- Sn2PaNa3S6 (C2/m, monoclinic): r²SCAN square root of the a-axis mean-square displacement of Sn at 298 K 0.154 Å, √⟨u_b²⟩ of Sn at 298 K 0.154 Å, root mean square atomic displacement (Sn, ∥ c, 298 K) 0.129 Å, square root of the a-axis mean-square displacement of S at 298 K 0.122 Å, √⟨u_b²⟩ of S at 298 K 0.124 Å, root mean square atomic displacement (S, ∥ c, 298 K) 0.115 Å
- VCdNaO4 (Cmcm, orthorhombic): r²SCAN square root of the a-axis mean-square displacement of Na at 298 K 0.219 Å, √⟨u_b²⟩ of Na at 298 K 0.120 Å, root mean square atomic displacement (Na, ∥ c, 298 K) 0.111 Å, square root of the a-axis mean-square displacement of Cd at 298 K 0.105 Å, √⟨u_b²⟩ of Cd at 298 K 0.089 Å, root mean square atomic displacement (Cd, ∥ c, 298 K) 0.083 Å
- CrGaS3 (C2/c, monoclinic): r²SCAN square root of the a-axis mean-square displacement of S at 298 K 0.098 Å, √⟨u_b²⟩ of S at 298 K 0.087 Å, root mean square atomic displacement (S, ∥ c, 298 K) 0.081 Å
- PbRaSi2O6 (Cmcm, orthorhombic): r²SCAN square root of the a-axis mean-square displacement of Ra at 298 K 0.093 Å, √⟨u_b²⟩ of Ra at 298 K 0.091 Å, root mean square atomic displacement (Ra, ∥ c, 298 K) 0.085 Å, square root of the a-axis mean-square displacement of Pb at 298 K 0.088 Å, √⟨u_b²⟩ of Pb at 298 K 0.088 Å, root mean square atomic displacement (Pb, ∥ c, 298 K) 0.094 Å
- MnMg3S4 (P2/c, monoclinic): r²SCAN square root of the a-axis mean-square displacement of Mg at 298 K 0.095 Å, √⟨u_b²⟩ of Mg at 298 K 0.095 Å, root mean square atomic displacement (Mg, ∥ c, 298 K) 0.095 Å, square root of the a-axis mean-square displacement of Mn at 298 K 0.100 Å, √⟨u_b²⟩ of Mn at 298 K 0.100 Å, root mean square atomic displacement (Mn, ∥ c, 298 K) 0.103 Å
- AgSe3I (Pmna): r2SCAN+rVV10 square root of the a-axis mean-square displacement of I at 298 K 0.174 Å, √⟨u_b²⟩ of I at 298 K 0.173 Å, root mean square atomic displacement (I, ∥ c, 298 K) 0.150 Å
- AuNdGe (P63mc, hexagonal): r²SCAN root mean square atomic displacement (Nd, ∥ c, 298 K) 0.085 Å, u_rms,⊥c(Nd, 298 K) 0.093 Å, root mean square atomic displacement (Au, ∥ c, 298 K) 0.119 Å, u_rms,⊥c(Au, 298 K) 0.084 Å, root mean square atomic displacement (Ge, ∥ c, 298 K) 0.120 Å, u_rms,⊥c(Ge, 298 K) 0.078 Å
- strontium vanadate fluorapatite (Sr5V3O12F): r²SCAN root mean square atomic displacement (F, ∥ c, 298 K) 0.201 Å, u_rms,⊥c(F, 298 K) 0.107 Å
- CuLa3SiS7 (P63, hexagonal): r²SCAN root mean square atomic displacement (La, ∥ c, 298 K) 0.089 Å, u_rms,⊥c(La, 298 K) 0.083 Å, root mean square atomic displacement (Cu, ∥ c, 298 K) 0.135 Å, u_rms,⊥c(Cu, 298 K) 0.093 Å, root mean square atomic displacement (Si, ∥ c, 298 K) 0.077 Å, u_rms,⊥c(Si, 298 K) 0.086 Å
- PbNiY (Pnma, orthorhombic): r²SCAN square root of the a-axis mean-square displacement of Y at 298 K 0.085 Å, √⟨u_b²⟩ of Y at 298 K 0.100 Å, root mean square atomic displacement (Y, ∥ c, 298 K) 0.096 Å, square root of the a-axis mean-square displacement of Ni at 298 K 0.124 Å, √⟨u_b²⟩ of Ni at 298 K 0.095 Å, root mean square atomic displacement (Ni, ∥ c, 298 K) 0.096 Å
- Ca2Al3O8H3 (Cmce, orthorhombic): r²SCAN square root of the a-axis mean-square displacement of Ca at 298 K 0.082 Å, √⟨u_b²⟩ of Ca at 298 K 0.092 Å, root mean square atomic displacement (Ca, ∥ c, 298 K) 0.098 Å, square root of the a-axis mean-square displacement of Al at 298 K 0.070 Å, √⟨u_b²⟩ of Al at 298 K 0.072 Å, root mean square atomic displacement (Al, ∥ c, 298 K) 0.075 Å
- Fe4Ta4Si7 (I4/mmm, tetragonal): r²SCAN root mean square atomic displacement (Ta, ∥ c, 298 K) 0.054 Å, u_rms,⊥c(Ta, 298 K) 0.056 Å, root mean square atomic displacement (Fe, ∥ c, 298 K) 0.054 Å, u_rms,⊥c(Fe, 298 K) 0.056 Å, root mean square atomic displacement (Si, ∥ c, 298 K) 0.071 Å, u_rms,⊥c(Si, 298 K) 0.061 Å
- DyNa3Cl6 (P21/c, monoclinic): r2SCAN+rVV10 square root of the a-axis mean-square displacement of Na at 298 K 0.183 Å, √⟨u_b²⟩ of Na at 298 K 0.155 Å, root mean square atomic displacement (Na, ∥ c, 298 K) 0.222 Å, square root of the a-axis mean-square displacement of Dy at 298 K 0.130 Å, √⟨u_b²⟩ of Dy at 298 K 0.119 Å, root mean square atomic displacement (Dy, ∥ c, 298 K) 0.130 Å
- Fe3Sr2O3S2 (Pbam, orthorhombic): r²SCAN square root of the a-axis mean-square displacement of O at 298 K 0.091 Å, √⟨u_b²⟩ of O at 298 K 0.100 Å, root mean square atomic displacement (O, ∥ c, 298 K) 0.079 Å, square root of the a-axis mean-square displacement of S at 298 K 0.096 Å, √⟨u_b²⟩ of S at 298 K 0.094 Å, root mean square atomic displacement (S, ∥ c, 298 K) 0.082 Å
- InSiP3 (Pnma): r²SCAN square root of the a-axis mean-square displacement of P at 298 K 0.080 Å, √⟨u_b²⟩ of P at 298 K 0.081 Å, root mean square atomic displacement (P, ∥ c, 298 K) 0.086 Å
- orthorhombic Pt3Si: r²SCAN square root of the a-axis mean-square displacement of Pt at 298 K 0.083 Å, √⟨u_b²⟩ of Pt at 298 K 0.079 Å, root mean square atomic displacement (Pt, ∥ c, 298 K) 0.083 Å, square root of the a-axis mean-square displacement of Si at 298 K 0.086 Å, √⟨u_b²⟩ of Si at 298 K 0.083 Å, root mean square atomic displacement (Si, ∥ c, 298 K) 0.090 Å